YRh6Si3P [P-6m2] | PBEsol | logarithmic average phonon frequency ω_log: 21.4 meV | λ⟨ω²⟩: 137 meV²
cubic LiZrRuSn [F-43m] | PBEsol | logarithmic average phonon frequency ω_log: 17.4 meV | defect-free London length λ_L: 67 nm | ξ_0 (clean limit): 29 nm | superconducting gap anisotropy on the Fermi surface: 24 % | λ⟨ω²⟩: 328 meV²
Ra2AgAu [Amm2] | PBEsol | logarithmic average phonon frequency ω_log: 6.2 meV | λ⟨ω²⟩: 15 meV²
tetragonal Ti2Rh [I4/mmm] | PBEsol | logarithmic average phonon frequency ω_log: 24.1 meV | λ⟨ω²⟩: 120 meV²